{"compound": "MoO₂", "space_group": "No. 60", "method": "r2SCAN, for the best-conducting or the mean polarisation", "lowest plasmon energy (best-conducting or mean polarization) [eV]": 12.01}
{"compound": "Sc₂SnN", "space_group": "No. 194", "method": "r2SCAN", "unscreened plasma frequency ωp from the r²SCAN functional [eV]": 3.99, "300 K resistivity of 8-nm-wide square nanowires calculated with the r²SCAN functional [μΩ-cm]": 25.4, "phonon-limited resistivity at 77 K from the Ziman formula (r2SCAN) [μΩ-cm]": 1.92, "temperature coefficient of the phonon-limited resistivity at 300 K in r2SCAN [% per K]": 0.41, "r2SCAN Drude scattering time τ at 300 K [fs]": 17.4, "ρ_max/ρ_min over crystal directions in r2SCAN": 4.38}
{"compound": "Li3UO4", "space_group": "Pm-3m", "method": "r2SCAN+U", "maximum magnetic moment on an individual atom [μ_B]": 0.92, "magnetisation μ0M [T]": 0.00, "energy advantage of parallel spin alignment over the best alternative arrangement [meV per magnetic atom]": -13}
{"compound": "BaMn₂N₂", "space_group": "No. 139", "method": "r2SCAN", "E_form [eV atom⁻¹]": -0.67}
{"compound": "SnS2", "space_group": "I-42d", "system": "temperature: 600, doping: 20", "method": "a constant relaxation time in r2SCAN with spin-orbit coupling", "n-type Seebeck coefficient S (CRTA, n = 10²⁰ cm⁻³, T = 600 K) [μV K⁻¹]": -98, "S (p-type, 10²⁰ cm⁻³, 600 K, constant τ) [μV K⁻¹]": 386}
{"compound": "CaPd2Sn", "space_group": "Fm-3m", "method": "r2SCAN", "hyperbolic bandwidth [eV]": 0.00, "C* (CIE L*C*h)": 17, "lightness in CIE L*a*b* colour space": 80, "a* value": -3, "yellowness (b*)": 17, "minimum ħω_p over polarizations [eV]": 6.42}
{"compound": "Nb₅W", "space_group": "No. 65", "method": "r2SCAN", "total magnetic moment per atom [μ_B/atom]": 0.00}
{"compound": "Li₅Hg₂Bi₅", "space_group": "No. 107", "method": "r2SCAN+rVV10", "hyperbolic bandwidth [eV]": 0.11, "C* (CIE L*C*h)": 1, "lightness in CIE L*a*b* colour space": 87, "a* value": 1, "yellowness (b*)": 0.00, "minimum ħω_p over polarizations [eV]": 2.03}
{"compound": "Ca₇Hg₅O₆Br₁₂", "space_group": "No. 11", "method": "r2SCAN+rVV10", "computed band gap [eV]": 3.10}
{"compound": "Dy₂Sc₃S₆", "space_group": "No. 15", "method": "r2SCAN", "optical transmission window width above the lowest-energy plasmon [eV]": 0.00, "hyperbolic bandwidth [eV]": 0.00, "C* (CIE L*C*h)": 30, "lightness in CIE L*a*b* colour space": 40, "a* value": 30, "yellowness (b*)": 4}
{"compound": "Pb₃MgNb₂O₉", "space_group": "No. 65", "system": "gap: HSE06, wavelength: 589, thickness: 500", "method": "PBE with spin-orbit coupling, by independent particles and with the shift to HSE06's gap, at 589 nm", "refractive index n at 589 nm with SOC (below the direct band gap)": 2.78, "refractive-index anisotropy Δn at 589 nm (when below the direct energy gap, including spin-orbit effects)": 0.081}
{"compound": "Ta₃WS₈", "space_group": "No. 194", "method": "r2SCAN", "E_form [eV atom⁻¹]": -1.11}